| crystal | space group | system | method | remark | result |
|---|---|---|---|---|---|
| reaction Ti(CH3CH(CH3)O)* → Ti(CH3CH(CH2)O)* + H* on Si/Ti-terminated C54-TiSi2(131) (axes a < b < c) | - | - | r2SCAN+rVV10//rev-vdW-DF2 | the same calculation in rev-vdW-DF2 missed its lab check; the barrier may be too low, as DFT didn't follow the whole path | activation barrier relative to the adsorbed reactant 0.62 eV |
| wurtzite aluminum nitride | - | nearest-neighbor B_Al–Li_Al pair, charge -2, C1 symmetry, atom: the defect's B, with 4 N as neighbours | r2SCAN | - | highest single-atom vibrational wavenumber with all other atoms frozen 734 cm-1; single-atom vibrational frequency along the axis of intermediate stiffness with all other atoms frozen 573 cm-1; lowest vibrational wavenumber from the single-atom partial Hessian (all other atoms frozen) 524 cm-1 |
| α-cristobalite SiO2(101) with a single-silanol density of 4.9 nm⁻² | - | band of the O-H stretch of OH bonded to Hf and Si (one mode per cell) at the reacting site after the step O-H* + Hf(OEt)4 → O-Hf(OEt)3* + EtOH, slab model with a cell area of 1.6 nm² | PBEsol | such values missed their lab check in r2SCAN+rVV10; the product may have lower forms | ν̃_harm 3485 cm-1 |
| ZrO2 in space group Pca2₁ (No. 29) | - | (101) film, ε_biax = +1%, homogeneous ferroelectric switching, layer-swapping path (polar to spacer, spacer to polar) | HSE06 on r2SCAN+rVV10 geometries | not checked against measurements; may be too low, as this method's own top may lie elsewhere; another path to the same state is lower | energy barrier to polarisation reversal, ΔE_b 54.9 meV per formula unit |
| reaction Rh(hfac)(CO)2* + O* → Rh(hfac)(CO)* + CO2* on Rh(211) precovered with 5.6 O per nm² | - | 1.78 nm² cell, hfac: hexafluoroacetylacetonate | harmonic transition-state theory on rev-vdW-DF2 | this method missed its lab check on clean surfaces' barriers; the layer rearranges into a higher form than its reference, and a lower one may exist; the barrier may be too high, as the path starts above the reactants' lowest state; the barrier may be too low, as DFT didn't follow the whole path; may be too fast, as any rise to the separated fragments isn't counted | log10(k_f/s⁻¹) at 200 °C, per site at unit coverages -3.3; log10(k_f/s⁻¹) at 300 °C, per site at unit coverages -0.5; log10(k_f/s⁻¹) at 400 °C, per site at unit coverages 1.5 |
| Co substituting for Al at the coincidence interface of Al-terminated θ-CuAl2(001) with two sheets of graphene | - | substitution at the most open Al site, coverage one solute per 1.08 nm², 3:20 surface-cell coincidence, twist 15°, graphene strained 3.5%/-0.4% | r2SCAN+rVV10 | not checked against measurements; an idealized interface, with no sites tried inside the graphene | impurity segregation energy with respect to a substitutional lattice site in bulk CuAl2 (negative if bound) -0.09 eV |
| wurtzite GaN | P63mc | Mn on Ga's site next to Sn on Ga's site, in its lowest form at each charge | HSE06 | a doubtful electronic state; it may have changed its form; not checked against measurements | thermodynamic transition level ε(+1/0) relative to the valence band maximum under -2% biaxial strain in the (001) plane 1.287 eV |
| alpha-Al2O3 | R-3c | C on Al's site next to Y on Al's site, in its lowest form at each charge | HSE06 | the supercell may bias an open shell's anisotropy; not checked against measurements | hydrostatic strain-induced shift in formation energy for charge state q = 0 at ΔV/V = -1.5% 329 meV; hydrostatic strain-induced shift in formation energy for charge state q = 0 at ΔV/V = +1.5% -333 meV; strain-induced shift in formation energy under -2% in-plane biaxial strain on (001), charge state q = 0 388 meV; formation energy at -1% strain under [100] uniaxial stress relative to the unstrained crystal, charge state 0, energetically most favourable orientation 26 meV; formation energy at +1% strain under [100] uniaxial stress relative to the unstrained crystal, charge state 0, energetically most favourable orientation -118 meV |
| CH2C(CH2)N adsorbed on Hf/N-terminated HfN(100) | - | - | rev-vdW-DF2 | - | Bader net charge Q_ads -1.74 e; adsorption-induced work function shift Δφ for a surface area of 1.03 nm² per adsorbate 0.67 eV; highest harmonic vibrational frequency of the adsorbate 3000 cm-1 |
| amorphous indium-gallium oxide (3:1 In:Ga) | - | H atom (of a hydroxyl; nearest O at 1.004 and 1.60 Å; its O has In at 2.24 Å (which has 6 O), In at 2.28 Å (5 O), In at 2.33 Å (6 O)) at interstitial H (charge +1; as a hydroxyl; nearest metals In at 2.6 Å, In at 2.6 Å, In at 2.6 Å, In at 2.8 Å and In at 3.2 Å) | LAK on r2SCAN geometries | such values missed their lab check, which had only other elements; a learned potential made the glass; includes a lasting rearrangement of the glass | ²H quadrupolar coupling constant (C_Q) 0.178 MHz; electric-field-gradient (EFG) asymmetry η 0.04 |
| amorphous indium-zinc oxide (2:1 In:Zn) | - | O atom (bonded to 3 In and 1 Zn; 2.73 Å from the defect) at an O vacancy with one H 3.8 Å away (charge -1; as H on metal; the missing O was bonded to 3 In and 1 Zn; the metals nearest to the vacant site are Zn at 1.8 Å, In at 1.8 Å, In at 2.2 Å, Zn at 2.9 Å and In at 3.2 Å) | r2SCAN | not checked against measurements; a learned potential made the glass; it may ionize in a larger cell; metals trap two of the electrons, and in HSE06 such forms are almost never as stable as charge +1; without the cell's charged background, about 0.2 eV higher per unit of positive charge; with the core hole its sign may differ | O 1s binding energy shift without final-state effects, relative to the O average in the defect-free film -0.10 eV; O 1s binding energy shift in the initial-state approximation, relative to the same atom without the defect 0.03 eV |
| Sn diffusion in bulk hcp Ru | - | - | PBEsol | the same calculation in r2SCAN missed its lab check | energy penalty for substitutional occupancy by Sn relative to its most stable state there 0.00 eV; relative stability of the Sn_Ru–V_Ru pair (energy above the most stable Sn state there) 2.44 eV |
| uncovered (110) face of tungsten | - | band of the symmetric W-O stretch of O bonded to C and two W (mixed with the Mo-C stretch of C bonded to Mo and O; 2 modes per cell) at the reacting site after the step Mo(CO)6 → Mo(CO)5* + CO*, slab model with a cell area of 1.1 nm² | r2SCAN+rVV10 | such values missed their lab check in r2SCAN+rVV10; the product may have lower forms | intensity-weighted average harmonic wavenumber 422 cm-1 |
| atomic Al adsorbed on Al-terminated θ-CuAl2(001) precovered with 8.2 F per nm² | - | periodic surface cell of 1.83 square nanometres | rev-vdW-DF2 | this method missed its lab check on clean surfaces; the surface itself rearranges; may include a further rebuilding of the surface | E_f vs. bulk Al 0.47 eV |
| clean CoSi2(111) with the surface stacking sequence Si/Co/Si | - | surface Si atom (bonded to 3 Co and 3 Si, and to Cl of the adsorbate; 0.1 Å below the adsorbate-free surface's top heavy atom) beside reacted GaCl3 (split into Cl2Ga (on Co and Si) and Cl (on Co and Si)), coverage 0.91 × 10¹⁴ cm⁻² | RPBE ΔSCF on r2SCAN+rVV10 geometries | its lab check passed, but had no case like this; other products may be lower | E_B(Si 2p3/2) (E_F = 0, calibrated to one experimental line) 99.56 eV; Si 2p3/2 CLS relative to the substrate component 0.06 eV |
| a single Au adatom at an A step (with a square microfacet) of Ti(0001) | - | - | transition-state theory on RPBE with PBEsol's prefactor | the same calculation in r2SCAN+rVV10 missed its lab check on barriers | step-down hop rate per path at 25 °C 310000 s⁻¹; step-down hop rate per path at 100 °C 6.8e+06 s⁻¹; step-down hop rate per path at 250 °C 2.3e+08 s⁻¹; step-down hop rate per path at 400 °C 1.6e+09 s⁻¹ |
| amorphous 2:1:1 indium-gallium-zinc oxide | - | Ga atom (bonded to 5 O; 2.43 Å from the defect) at interstitial H (charge -1; as a hydroxyl; nearest metals Ga at 2.4 Å, In at 2.5 Å, Ga at 2.7 Å, Zn at 2.7 Å and In at 2.7 Å) | LAK on r2SCAN geometries | such values missed their lab check; a learned potential made the glass; metals trap two of the electrons, and in HSE06 such forms are almost never as stable as charge +1; includes a lasting rearrangement of the glass | quadrupole interaction constant C_Q of the ⁷¹Ga nucleus -15.8 MHz |
| reaction Sc(acac)3* → Sc(acac)2* + acac* on Al/Sc-terminated Al3Sc(111) precovered with 4.9 CH3 per nm² | - | 2.03 nm² cell, acac: acetylacetonate | RPBE//rev-vdW-DF2 | DFT didn't follow the whole path; the reactant is unbound in this method, so this means little | activation barrier relative to the adsorbed reactant 0.88 eV |
| interstitial carbon near the 4H-SiC(1-100)/SiO2 interface | - | 1.1 Å inward from interface 1 in amorphous SiO2, bonded to 1 C + 1 O at q = +2 and to 1 O at q = -2 | HSE06 | one site in one model; includes a wider rearrangement of the stack; its rebonding leaves an atom further out short of a bond; this method missed its lab check | +1/0 trap level above the valence band edge of 4H-SiC 1.50 eV; depth of the +1/0 charge transition level below the conduction band edge of 4H-SiC 1.63 eV; thermodynamic charge-state transition energy (+1/0) measured from the valence band top of amorphous SiO2 3.68 eV; conduction band minimum of amorphous SiO2 minus the (+1/0) charge transition level 3.79 eV; 0/-1 trap level above the valence band edge of 4H-SiC 2.77 eV; depth of the 0/-1 charge transition level below the conduction band edge of 4H-SiC 0.36 eV |
| reduced-density amorphous InGaZnO4 (ρ = 5.53 g cm⁻³) | - | In atom (with a share of the trapped electrons; neighbours O at 2.17, 2.22 and 2.22 Å; nearest metal Zn at 3.07 Å; 1.48 Å from the defect) at an O vacancy with one H 2.6 Å away (charge -1; as H on metal; the missing O was bonded to 2 In and 1 Zn; the metals nearest to the vacant site are In at 1.5 Å, In at 1.9 Å, Zn at 3.3 Å, Zn at 3.4 Å and Zn at 3.5 Å) | r2SCAN ΔSCF | not checked against measurements; a learned potential made the glass; the structure isn't a minimum in HSE06; metals trap two of the electrons, and in HSE06 such forms are almost never as stable as charge +1; without the cell's charged background, about 0.2 eV higher per unit of positive charge | core-electron binding energy shift ΔCEBE of In 3d from the In mean in the defect-free film -0.06 eV |
| a free-standing (-111) film of 6 cation layers cut from monoclinic (P21/c) HfO2 | - | with 2 H2O taken up on each face, doped with 2 Y for Hf and 1 O vacancy per 44 Å² cell, dopants in the middle layers | r2SCAN on r2SCAN+rVV10 geometries | not checked against measurements; sensitive to the arrangement of H | magnitude of the change in the vacuum-level step ΔE_vac due to doping 0.50 eV |
| zinc-blende ZnS(110) with one H2S per outermost Zn, two thirds intact and one third as SH + H | - | Cl atom (in Cl3Ti; bonded to Ti; one of 3 alike) of the adsorbed product of the step S-H* + TiCl4 → S-TiCl3* + HCl, coverage 0.82 × 10¹⁴ cm⁻² | PBEsol ΔSCF on r2SCAN+rVV10 geometries | not checked against measurements; the surface is metastable, as it has a lower form; the product may have lower forms | E_B(Cl 2p3/2) − E_B(Cl 2p3/2, Cl bonded to Ti in TiCl4 gas) -2.17 eV |
| near-surface O out-diffusion in Cu(111) | - | most weakly bound atom of a 5.9 atoms/nm² O adlayer (3 per cell), the rest remaining adsorbed, from its most stable site at a depth of 2.15–4.3 Å to its most stable subsurface site within 2.15 Å of the surface | RPBE + harmonic transition-state theory on rescaled rev-vdW-DF2 geometries and vibrations | not checked against measurements; metastable, as a structure with another adatom moved lies lower; a lower minimum on the inner side makes the barrier from there higher; the saddle leads to a state with another adatom moved | log₁₀ rate constant (s⁻¹) at 200 °C 9.3; log₁₀ rate constant (s⁻¹) at 300 °C 9.9; log₁₀ rate constant (s⁻¹) at 400 °C 10.3 |
| ordered Hf0.5Zr0.5O2 | No. 7 | nearest-neighbor Al_Zr–La_Hf pair, polar orthorhombic phase, Hf and Zr in alternate (001) planes, charge -1, spin 1/2, about C1 symmetry, nucleus: Zr with 7 O at 2.02 to 2.36 Å, 3.66 Å from the atom with the most spin | DD-PBE0 on HSE06 geometries | this charge is never the stable one; the isotropic part is numerically unsure by about 3 MHz; the isotropic part lacks core polarization | ⁹¹Zr isotropic hyperfine coupling constant 1.36 MHz |